Calculated properties

Calculations on a defect pair of a boron-on-gallium substitution and a lithium-on-gallium substitution in α-GaN (total magnetization (μB): 1 for q = +1, 0 for q = 0, metastable minimum for q = +1) with HISS (remark: the same atoms are lower as another defect; this method missed its lab check) yield a (0/+1) thermodynamic transition level above the valence band edge of 0.69 eV and a (0/+1) thermodynamic transition level below the conduction band edge of 3.36 eV.
With HSE06 hybrid DFT, we obtain for a defect pair of a barium-on-hafnium substitution and a tantalum-on-hafnium substitution in baddeleyite-type HfO2 (total magnetic moment 1 μB for q = -2 and 2 μB for q = -3) (remark: the spin is unsure; the pair isn't bound at some charges) a (-3/-2) thermodynamic transition level above the valence band edge of 5.65 eV and a (-3/-2) thermodynamic transition level below the conduction band edge of 0.07 eV.
With HSE06 + a hydrogenic model with r²SCAN's band mass, we obtain for the hydrogen interstitial in MgZnO2 (Pmc2_1) (chemically ordered alloy) (remark: a lower state may be missing; the host's gap may be too narrow) a (0/+1) thermodynamic transition level above the valence band edge of 3.78 eV and a (0/+1) thermodynamic transition level below the conduction band edge of 0.08 eV.
With r2SCAN meta-GGA, we obtain for a nickel-on-silicon substitution in zinc-blende SiGe (F-43m) (ordered phase of the alloy, minimum-energy defect configuration at each q) (remark: the same atoms are lower as another defect; the spin is unsure; not checked against measurements) a (-1/0) thermodynamic transition level above the valence band edge of 0.38 eV, a pressure coefficient of ε(0/-1) − E_V of -5 meV/GPa and a pressure coefficient of the depth of the (0/-1) charge transition level below the conduction band edge of -13 meV/GPa.
With HSE06 hybrid DFT, we obtain for substrate-free 1L h-BN with one adsorbed Ge atom (remark: such values missed their lab check) a (+1/+2) thermodynamic transition level above the valence band edge of -1.31 eV, an ε(+2/+1) vs. vacuum of -7.87 eV, a (0/+1) thermodynamic transition level above the valence band edge of 1.22 eV, an ε(+1/0) vs. vacuum of -5.35 eV, a (-1/0) thermodynamic transition level above the valence band edge of 4.97 eV and an ε(0/-1) vs. vacuum of -1.60 eV.
Calculations on Si on S's site in Zn4SeS3 (P-43m) (an ordered alloy) with r²SCAN with HSE06 band edges (remark: the host's gap may be too narrow) yield a (-1/0) thermodynamic transition level above the valence band edge of 1.69 eV, a (-1/0) thermodynamic transition level below the conduction band edge of 1.34 eV, a (-2/-1) thermodynamic transition level above the valence band edge of 2.43 eV and a (-2/-1) thermodynamic transition level below the conduction band edge of 0.61 eV.
With HSE06 hybrid DFT, we obtain for the palladium interstitial in InAlP2 (P-4m2) (remark: a lower state may be missing; less sure for a partly filled d or f shell; a charge may not be stable; this method missed its lab check) a (0/+1) thermodynamic transition level above the valence band edge of 0.10 eV and a (0/+1) thermodynamic transition level below the conduction band edge of 2.16 eV.
Calculations on interstitial K in trigonal Te (P3121) with r²SCAN+rVV10 with HSE06 band edges + a hydrogenic model with r²SCAN's band mass (remark: an unsure finite-size correction; a lower state may be missing; spin-orbit coupling matters here, and is left out; this method missed its lab check) yield a (0/+1) thermodynamic transition level above the valence band edge of 0.61 eV and a (0/+1) thermodynamic transition level below the conduction band edge of 0.00 eV.
With HSE06 hybrid DFT, we obtain for an adatom of Re on free-standing monolayer 2H-WS2 (remark: the same atoms are lower as another defect; such values missed their lab check) a (0/+1) thermodynamic transition level above the valence band edge of 1.24 eV, a (0/+1) thermodynamic transition level below the conduction band edge of 1.12 eV, an ε(+1/0) vs. vacuum of -4.87 eV, a (-1/0) thermodynamic transition level above the valence band edge of 1.96 eV, a (-1/0) thermodynamic transition level below the conduction band edge of 0.40 eV and an ε(0/-1) vs. vacuum of -4.16 eV.
Calculations on the gold interstitial in α-quartz GeO2 (P3_121) with G₀W₀@r²SCAN + r²SCAN relaxation energies (remark: a lower state may be missing; spin-orbit coupling matters here, and is left out; less sure for a partly filled d or f shell; an unsure finite-size correction; the host's gap may be too narrow; not converged with the cell's size; not checked against measurements) yield a (+1/+2) thermodynamic transition level above the valence band edge of 1.76 eV.
Calculations on an extra Ag atom in amorphous sp²-bonded BN (mean over cells' lowest sites) with PBEsol on r²SCAN geometries (remark: not checked against measurements; the glass is a bond-switching model; the guest binds to a flaw of the glass in some cells; charge or spin leaves the guest in some cells; a charge between them is left out, as it didn't stay on the guest) yield a (-1/+1) thermodynamic transition level above the valence band edge of 1.46 eV.
Calculations on the potassium interstitial in Ta3N5 (Cmcm) with DD-RSH-CAM + a hydrogenic model with r²SCAN's band mass (remark: a lower state may be missing; this method missed its lab check) yield a (0/+1) thermodynamic transition level above the valence band edge of 2.31 eV and a (0/+1) thermodynamic transition level below the conduction band edge of 0.00 eV.
Calculations on a niobium-on-dysprosium substitution in cubic Dy2O3 (at the 8a Wyckoff position with 6 O nearest neighbours, average distance 2.28 Å) with DD-RSH-CAM (remark: less sure for a partly filled d or f shell; the host's gap may be too wide) yield a (+1/+2) thermodynamic transition level above the valence band edge of 4.42 eV, a (+1/+2) thermodynamic transition level below the conduction band edge of 2.30 eV, a (0/+1) thermodynamic transition level above the valence band edge of 5.45 eV, a (0/+1) thermodynamic transition level below the conduction band edge of 1.28 eV, a (-1/0) thermodynamic transition level above the valence band edge of 6.11 eV and a (-1/0) thermodynamic transition level below the conduction band edge of 0.62 eV.
With DD-r²SCAN, we obtain for Ta on Hf's site next to interstitial H in HfZrO4 (Pc) (net spin 0 μB at charge +2 and 1 μB at charge +1) (remark: one charge is never the lowest (negative U); the pair isn't bound at some charges) a (+1/+2) thermodynamic transition level above the valence band edge of 4.79 eV and a (+1/+2) thermodynamic transition level below the conduction band edge of 1.54 eV.
With HSE06 + a hydrogenic model with r²SCAN's band mass, we obtain for a chlorine-on-selenium substitution in rock-salt PbSe (remark: spin-orbit coupling matters here, and is left out; this method missed its lab check) a (0/+1) thermodynamic transition level above the valence band edge of 0.72 eV and a (0/+1) thermodynamic transition level below the conduction band edge of 0.00 eV.
With HSE06 on r²SCAN geometries, we obtain for one W interstitial in FSG (SiOF) with 7% F (averaged over the lowest-energy site in each cell) (remark: not checked against measurements; the glass is a bond-switching model) a (+2/+3) thermodynamic transition level above the valence band edge of 1.22 eV, a (+1/+2) thermodynamic transition level above the valence band edge of 3.20 eV and a (0/+1) thermodynamic transition level above the valence band edge of 4.20 eV.
With DD-RSH-CAM + a hydrogenic model with r²SCAN's band mass, we obtain for Mg on Ga's site in Ga3AlP4 (P-43m) (an ordered alloy) (remark: this method missed its lab check) a (-1/0) thermodynamic transition level above the valence band edge of 0.08 eV and a (-1/0) thermodynamic transition level below the conduction band edge of 2.30 eV.
With DD-RSH-CAM, we obtain for a manganese-on-aluminum substitution in GaAlSb2 (P-4m2) (chemically ordered alloy) (remark: spin-orbit coupling matters here, and is left out; may be too deep; less sure for a partly filled d or f shell; this method missed its lab check) a (-1/0) thermodynamic transition level above the valence band edge of 0.15 eV and a (-1/0) thermodynamic transition level below the conduction band edge of 1.01 eV.
Calculations on a defect pair of substitutional germanium and the iron interstitial in diamond cubic Si (total magnetic moment 3 μB for q = +1 and 2 μB for q = 0) with HISS (remark: the pair isn't bound at some charges; this method missed its lab check) yield a (0/+1) thermodynamic transition level above the valence band edge of 1.19 eV and a (0/+1) thermodynamic transition level below the conduction band edge of 0.24 eV.
Calculations on a rhenium-on-magnesium substitution in MgZn7Se8 (F-43m) (chemically ordered alloy) with r²SCAN with HSE06 band edges (remark: spin-orbit coupling matters here, and is left out; less sure for a partly filled d or f shell; the host's gap may be too narrow) yield a (+1/+2) thermodynamic transition level above the valence band edge of 0.69 eV, a (+1/+2) thermodynamic transition level below the conduction band edge of 1.81 eV, a (0/+1) thermodynamic transition level above the valence band edge of 1.85 eV and a (0/+1) thermodynamic transition level below the conduction band edge of 0.64 eV.
With DD-r²SCAN, we obtain for B on Mg's site next to Sc on Mg's site in MgO (Fm-3m) (in its lowest form at each charge) (remark: not checked against measurements) a (+1/+2) thermodynamic transition level above the valence band edge of 6.38 eV, a pressure coefficient of ε(+2/+1) − E_V of -13 meV/GPa and a pressure coefficient of the depth of the (+2/+1) charge transition level below the conduction band edge of 78 meV/GPa.
With r2SCAN meta-GGA, we obtain for the magnesium–vacancy pair in diamond (C) (total magnetic moment 1 μB for q = +1 and 0 μB for q = 0) (remark: the spin is unsure; may be a broken-symmetry spin state; this method missed its lab check) a (0/+1) thermodynamic transition level above the valence band edge of 0.06 eV and a (0/+1) thermodynamic transition level below the conduction band edge of 4.29 eV.
Calculations on a defect pair of a magnesium-on-scandium substitution and a scandium monovacancy in cubic Sc2O3 (Ia-3) (global-minimum configuration found for each charge state) with DD-r²SCAN (remark: the spin is unsure; its two charges lie on unlike sites or axes; not checked against measurements) yield a (-1/0) thermodynamic transition level above the valence band edge of 2.02 eV, a pressure coefficient of ε(0/-1) − E_V of 0 meV/GPa and a pressure coefficient of the depth of the (0/-1) charge transition level below the conduction band edge of 8 meV/GPa.
Calculations on Pd on Ga's site in zinc-blende GaP (F-43m) (in its lowest form at each charge) with HSE06 hybrid DFT (remark: the spin is unsure; not checked against measurements) yield a (-2/-1) thermodynamic transition level above the valence band edge of 1.42 eV, a pressure coefficient of ε(-1/-2) − E_V of 5 meV/GPa and a pressure coefficient of the depth of the (-1/-2) charge transition level below the conduction band edge of -25 meV/GPa.